## β-phase Si3N4(0001) covered by 6.0 OH and 6.0 NH per nm², reaction O-H* + HfCl4 → O-HfCl3* + HCl at a full inhibitor layer of bis(dimethylamino)dimethylsilane (bound by SiMe2(NMe2)2 + H* → SiC4H12N* + C2H7N; 2.0 per nm²), less one molecule per cell,, 1.50 nm² supercell
optB88-vdW//r2SCAN+rVV10 results
remark: not checked against measurements; the slab has a lower form
ΔE_rxn (separated reactants → separated products): -0.37 eV

## CHCHC(ads) → CCHC(ads) + H(ads) on C54-TiSi2(131) (Si/Ti termination, a < b < c)
r2SCAN+rVV10//rev-vdW-DF2 results
remark: not checked against measurements
reaction energy E_rxn, non-interacting separate adsorbates: 0.33 eV

## reaction HI* + O* → OH* + I* on Ni/Si-terminated NiSi(010) (axes b < a < c)
RPBE//rev-vdW-DF2 results
remark: not checked against measurements
reaction energy E_rxn, non-interacting separate adsorbates: -1.11 eV

## dissociation of adsorbed SiH3I into SiH3* and I* on Si-terminated t-WSi2(112) (tetragonal)
r2SCAN+rVV10//rev-vdW-DF2 results
remark: not checked against measurements
reaction energy E_rxn, non-interacting separate adsorbates: -1.44 eV

## Si(001)-(2×1) with all other surface sites capped by H, reaction SiH2CH3* + H* → SiH2* + CH4(g) (elimination from an adsorbed fragment; the group's CH3 leaves with the other site's H) at the two atoms of one dimer (Si-SiH2CH3 and Si-H), 2.36 nm² surface cell
rev-vdW-DF2//r2SCAN+rVV10 results
remark: not checked against measurements; the path's product lies well above the lowest
overall reaction energy, products separated: 2.12 eV
E_rxn, adsorbed final state, no desorption: 2.02 eV
desorption energy of the gaseous product: 0.10 eV

## the reaction NH3* → NH2* + H* on Rh(111) precovered with 3.0 CH2CHCH2 per nm², 1.01 nm² cell
rev-vdW-DF2 results
remark: not checked against measurements
reaction energy E_rxn, non-interacting separate adsorbates: 0.00 eV

## amorphous SiO2 with 4.1×10¹⁴ OH/cm², reaction O-H* + Mo(PhEt)2 → O-Mo(PhEt)(PhEt·H)* (Mo(PhEt)2 = bis(ethylbenzene)molybdenum) at a full inhibitor layer of trimethoxy(propyl)silane (bound by Si(nPr)(OMe)3 + H* → SiC5H13O2* + CH4O; 2.8 per nm²), less one molecule per cell,, 1.45 nm² supercell
optB88-vdW//r2SCAN+rVV10 results
remark: not checked against measurements; a spectator ligand has slipped on or left its metal; one patch of a glass that a learned potential made; the slab has a lower form
energy change of reaction from isolated reactants to adsorbed products: -0.18 eV

## Ru(10-15): H2* → 2 H*
rev-vdW-DF2 results
remark: not checked against measurements
reaction energy E_rxn, non-interacting separate adsorbates: -0.68 eV

## reaction Ta((CH3)3CNH)(NH)* → Ta((CH3)3CNH2)N* on N-terminated ε-TaN(10-11)
r2SCAN+rVV10//rev-vdW-DF2 results
remark: this method puts whole depositions too far uphill
reaction energy E_rxn, non-interacting separate adsorbates: 0.45 eV

## bare Cu(111) surface, reaction Co(CO)3(NO) → Co(CO)3* + NO*, 0.88 nm² supercell
rev-vdW-DF2//r2SCAN+rVV10 results
remark: not checked against measurements; a structure isn't fully relaxed
energy change of reaction from isolated reactants to adsorbed products: -0.78 eV

## the reaction CH2NH2* → CH2NH* + H* on Si-terminated PtSi(011) (axes b < a < c)
optB88-vdW//rev-vdW-DF2 results
remark: not checked against measurements
reaction energy E_rxn, non-interacting separate adsorbates: -0.48 eV

## elementary step Mo(cyclo[CCHCHCHCH])(CH2CHCH2)(CO)2(ads) → Mo(CH2CHCH2)(CO)2(ads) + cyclo[CCHCHCHCH](ads) on the Mo(110) surface
rev-vdW-DF2 results
remark: this method puts whole depositions too far uphill
reaction energy E_rxn, non-interacting separate adsorbates: -0.18 eV